DFT results

Task: estimate the PBEsol result for a (110)-oriented xenotime O4PY surface [#141] (9.7 Å thick).
Answer: ionization potential 7.42 eV